a-SiO$_{2}$ surface at a coverage of 4.1 Si-CH$_{3}$ nm⁻², etch step (*O)2Si(CH3)2 + HF(g) + NH3(g) → (*O)2SiF(CH3) + CH4(g) + NH3(g) (HF replacing CH3, with NH3 as the proton's relay), Si site with initial bond lengths Si-O 1.64, 1.65 Å and Si-C 1.84, 1.85 Å, breaking the 1.84 Å bond, 1.45 nm² cell by HSE06-D3(BJ)//r²SCAN+rVV10 with a ωB97M-V cluster correction (remark: not checked against measurements; one patch of a glass that a learned potential made; one site of one small amorphous model) => energy change on co-adsorbing the two unreacted molecules (negative means bound) -1.02 eV
Si(111) with a full layer of H, one on each top Si atom, etch step (*Si)2Si(OH)2 + H2O(g) + H2O(g) → (*Si)Si(OH)3 + *SiH + H2O(g) (H2O breaking the Si-Si back bond, with a second H2O as the proton's relay; once the site has reacted with 1 H2O), surface area of 1.15 nm² per cell by HSE06-D3(BJ)//r²SCAN+rVV10 (remark: not checked against measurements) => total co-adsorption energy of the two molecules in the initial state, negative for binding -0.95 eV